First-principles data

Ca6Zn5Sn(100) slab (Immm), t_film = 7.7 Å by GGA-PBEsol => work function φ 3.23 eV
RhPt4, thin film exposing the (110) face, ~9 Å thick ({210} of the parent cubic lattice), outermost Pt replaced by Pd by r²SCAN => work function φ 4.92 eV
La4Sc(110) slab (I4/mmm), t_film = 5.1 Å by HSE => work function φ 2.61 eV
ordered Ta0.875Nb0.125(100) slab (I4/mmm), t_film = 7.0 Å by r2SCAN+SOC => work function φ 4.87 eV